First-principles data

With r2SCAN on HSE06 geometries, we obtain for a complex of a tin atom occupying a gallium lattice site and a nitrogen atom occupying an arsenic lattice site in gallium(III) arsenide (charge 0, spin 1/2, about C3v symmetry, nucleus: As with 4 Ga at 2.46 Å, 8.27 Å from the atom with the most spin, mean of 3 alike) (remark: a mean over unlike nuclei or directions) a quadrupole coupling eQVzz/h of ⁷⁵As of 3.56 MHz and a net spin on the atom (in its Voronoi cell) of 0.017 electrons.